Calculated properties

r2SCAN on r2SCAN+rVV10 geometries predicts that a Cl atom (bonded to Zr; one of 2 alike) of intact adsorbed ZrCl4 on AlN(0001), with three F for every four top Al atoms (coverage 1.00 per nm²) (remark: the slab has an unscreened polarization field; a bond of the surface opens) has a ground-state Bader charge of Cl of -0.52 e, a Bader charge of Cl with the core hole (hole charge included) of 0.14 e and a number of electrons gained by the adsorbate on core-hole formation from Bader analysis, which overestimates the charge transfer of 0.14.

r2SCAN on r2SCAN+rVV10 geometries predicts that a Cl atom (bonded to 2 Hf of the surface) of reacted SiCl4 (split into Cl3Si (on Hf and O) and Cl (on Hf)) on bare monoclinic HfO2(001) (coverage 0.95 per nm²) (remark: the surface is metastable, as it has a lower form; includes a rearrangement of the slab; other products may be lower) has a ground-state Bader charge of Cl of -0.70 e, a Bader charge of Cl with the core hole (hole charge included) of 0.03 e and a number of electrons gained by the adsorbate on core-hole formation from Bader analysis, which overestimates the charge transfer of 0.21.